Q: What does GGA-PBEsol give for γ-titanium monoaluminide?
A: The mean density of states in a window of roughly ±0.2 eV centred on EF is 0.928 states/eV per atom, the ⟨vF⟩ is 3.608 10⁵ m/s, the GH is 72.23 GPa, the Hill-averaged Young's modulus is 180.6 GPa, the single-crystal elastic constant C11 is 207.9 GPa and the single-crystal elastic constant C12 is 63.33 GPa.
As measured, TiAl (γ, P4/mmm) has a shear modulus of 75.7 GPa (298 K) and a Young's modulus of 175 GPa.

Q: What does GGA-PBE give for a two-dimensional structure of Al1 Ga1 Mn1 S4 (uniaxially strained in-plane by +1.5%, normal to a shortest lattice vector)?
A: The mean density of states in a window of roughly ±0.2 eV centred on EF is 0.246 states/eV per atom, the spin polarization near EF is 22.54 %, the maximum local spin moment is 3.892 Bohr magnetons, the energy relative to the unstrained structure is 0.712 meV per atom and the uniaxial stress (tension positive) is 1.141 N/m.

Task: estimate the GGA-PBEsol result for B2 Co1 Fe1 (P2_1/m, monoclinic) (biaxially strained by -1.2% in the (010) plane) (remark: doubtful: the average over energy may be far from the value at the Fermi level itself, and can even change the other way).
Answer: mean density of states in a window of roughly ±0.2 eV centred on EF 0.489 states/eV per atom

Q: What does GGA-PBEsol give for Al2 Mo1 (I4/mmm, tetragonal)?
A: The mean density of states in a window of roughly ±0.2 eV centred on EF is 0.913 states/eV per atom and the ⟨vF⟩ is 3.057 10⁵ m/s.